Computed values

We ran PBEsol on GeSi2O6 (space group C222) (remark: doubtful) and found that its longest distance from O to its first shell of neighbours is 1.731 Å.

When lanthanum lutetium oxide (space group P3m1) is calculated with WC (remark: doubtful), the mean electron effective mass is 1.21 electron masses.

When RuCoAl$_2$ (space group Fm$\bar{3}$m) (uniaxially strained by -1.6% along [111]) is calculated with PET-OMat-S (machine-learned potential) (remark: without LO-TO splitting), the highest zone-center phonon frequency is 357 cm⁻¹.

We ran rigid-ion Morse (force field) on Mg6ZnO7 (space group R-3m) (-2.25% biaxial strain in the (10-10) plane) and found that its energy relative to the unstrained cell is 10.98 meV/atom and its mean in-plane stress, positive in tension is -8.575 GPa.

When ZnSiN2 (space group R3m) is calculated with PET-OMAD-S+D3(BJ) (machine-learned potential), the volume is 10.3 Å³ per atom.

We ran LDA (VWN) on Au2Sb (space group P4/nmm) and found that its density of states within about 0.2 eV of the Fermi level is 0.444 states/eV per atom.

When Pb$_2$HgS$_3$ (space group P3m1) is calculated with MACE-MPA-0 (machine-learned potential) (remark: without LO-TO splitting), the highest zone-center phonon frequency is 243 cm⁻¹.

When a nanosheet of GeSb$_2$STe$_3$ (-1.6% uniaxial strain along the shortest lattice vector) is calculated with HSE06 (remark: doubtful), the ionization potential is 4.51 eV.

We ran MACE-MPA-0 (machine-learned potential) on ordered Cd$_{0.5}$Hg$_{0.5}$S$_{0.75}$Se$_{0.25}$ (space group P3m1) and found that its lowest optical phonon at the zone centre (negative if imaginary) is 20.00 cm⁻¹.

When InGaSbAs (space group P3m1) is calculated with PBE, the density of states within about 0.2 eV of the Fermi level is 0.107 states/eV per atom.

When In$_2$Ga$_3$As$_3$Bi$_2$ (space group R3m) is calculated with PBE+D3(BJ), the volume is 28.9 Å³ per atom.

When RuCoNiAl (space group F-43m) is calculated with WC, the density of states within about 0.2 eV of the Fermi level is 1.027 states/eV per atom, the mean Fermi velocity is 1.911 10⁵ m/s, the spin polarisation near the Fermi level is 21.68 % and the largest spin moment on one atom is 0.937 μB.

We ran rVV10 on zinc silicon diphosphide (space group P3m1) and found that its computed band gap is 0.00 eV. In the lab, ZnSiP2 (chalcopyrite, I-42d) shows a band gap of 2.07 eV.

When silver antimony diselenide (space group P3m1) (pressure: 6 GPa) is calculated with PBEsol, the change in volume is -10.86 %.

We ran rigid-ion Morse (force field) on Ruddlesden-Popper dibarium stannate (+1.5% equibiaxial strain in (001)) and found that its lowest optical phonon at the zone centre (negative if imaginary) is 84.37 cm⁻¹.

When ordered PbS$_{0.2}$Te$_{0.8}$ (space group I4/mmm) (uniaxially strained by +3% along [100]) is calculated with PBE, the volume is 34.2 Å³ per atom.